DFT results

magnesia, Pd(Mg), charge -1, spin 1/2, about D4h symmetry, nucleus: Mg with 6 O at 2.09 to 2.13 Å, 2.95 Å from the atom with the most spin, mean of 4 alike by PBEsol on HSE06 geometries => CQ(²⁵Mg) -1.38 MHz, ∫(ρ↑ − ρ↓) dV over the atom's Voronoi cell -0.002 electrons